Calculated properties

[MACE-MPA-0 (machine-learned potential)] ordered In0.375Ga0.125Al0.5As [Pm]: speed of sound (shear waves, polycrystal) = 2.404 km s⁻¹, Debye temperature (elastic) = 271.8 K
[optPBE-vdW] Ag1 Au6 Zr1 [C2/m], neutral V_Au (next to 2 Ag, 8 Au and 2 Zr), 32-atom cell, from the pure elements (remark: doubtful: it includes the strain energy of another functional's geometry): E_f = 0.8 eV
[HISS] NaMnBi [P4/nmm]: computed maximum bandgap in the neighbourhood of the Fermi energy = 1.353 eV, computed E_LUMO − E_HOMO = 1.353 eV, highest spin magnetic moment among all atomic sites = 4.532 μ_B [experiment: ordered moment 4.58 μB (PbFCl type, for Mn, extrapolated to 0 K)]
[HISS] ordered Hf0.25Zr0.5Ti0.25N [P-6m2], (11-20) surface, 4.6 Å film: computed band gap = 0.0 eV
[PBEsol] Pd3 Pt1 Si4 Sr2 [C222], In_Pd (4-fold site), 1 in 9: average DOS within approximately ±0.4 eV of the Fermi level = 0.447 states/eV per atom
[HSE06] Fe2 O7 P1 V1, film with its surfaces parallel to the (010) planes, about 8 Å thick ({11-20} on the underlying hexagonal axes), with Se for the outermost O: highest spin magnetic moment among all atomic sites = 3.503 μ_B
[PBEsol] Ga1 Ta1 V2 [P4/mmm], Sn_Ga, 12.5% Sn: average DOS within approximately ±0.4 eV of the Fermi level = 0.853 states/eV per atom
[HSE06] Ni2 Sn3 [P63/mmc], (0001) surface, 12.4 Å film: computed band gap = 0.0 eV